| Crystal | Symmetry | Functional | Volume [Å^3/atom] |
|---|---|---|---|
| Lu3Ni2Ga4 | P-6, hexagonal | r2SCAN | 17.4 |
| Mg4(CN2)N2 | Pnma, orthorhombic | r2SCAN | 11.1 |